- α-cristobalite SiO2(101) with 4.9 single silanols per nm², reaction O-Hf(C5H5)2Cl* + H2O → O-Hf(C5H5)2(OH)* + HCl (co-reactant's ligand exchange; following O-H* + HfCp2Cl2 → O-Hf(C5H5)2Cl* + HCl; the grafted Hf is bonded to one O of the surface), 1.63 nm² cell: r2SCAN+rVV10 ZPE contribution to the surface reaction barrier E_a, referenced to the adsorbed reactant -0.20 eV, ZPE correction to the transition state energy, referenced to the separated reactants -0.08 eV, ZPE(adsorbed state before reaction) − ZPE(separated reactants) 0.13 eV, zero-point energy correction to the reaction energy from the separated reactants to the separated products -0.04 eV
- Si(001)-2×1 with H termination, reaction GeH3(g) + H* → GeH4(g) (abstraction by a radical) at a surface Si atom, in-plane supercell area of 2.36 nm²: r2SCAN+rVV10 zero-point vibrational energy (ZPVE) correction to the barrier from the adsorbed state -0.06 eV, ZPE correction to the TS energy (relative to separated reactants) -0.03 eV, change in zero-point energy upon adsorption, before any reaction 0.03 eV, zero-point energy correction to the reaction energy (separated reactants to separated products) 0.05 eV